First-principles data

[DD-PBE0 on HSE06 geometries] monoclinic hafnium oxide (space group #14), Ba–Nb defect pair (Ba_Hf–Nb_Hf), charge -2, spin 1/2, about C1 symmetry, nucleus: Ba with 7 O at 2.37 to 2.59 Å, part of the defect, 3.34 Å from the atom with the most spin: net spin on the atom (in its Voronoi cell) = 0.000 electrons